Calculated properties

stack of 6 WS$_2$ monolayers in AbA CaC AbA BcB AbA BcB order, registry given bottom first, anions in caps by r2SCAN+rVV10 (remark: not checked against measurements) → V_5 − V_4 (mean electrostatic potential at each layer's atoms, layers numbered from the bottom) 53.9 mV, upward e⁻ transfer (layer 4 → layer 5) -1.73 ×10¹² cm⁻², V_6 − V_5 (mean electrostatic potential at each layer's atoms, layers numbered from the bottom) -60.3 mV, upward e⁻ transfer (layer 5 → layer 6) 1.72 ×10¹² cm⁻²